Computed values

At the PBEsol level, ordered Zr0.25Ti0.75O2 in #8 (+3% biaxial strain parallel to (010), zero out-of-plane strain) shows an effective mass of electrons of 0.84 m₀.
According to r2SCAN, KN3 (potassium azide) in #123 has an effective mass of electrons of 0.70 m₀.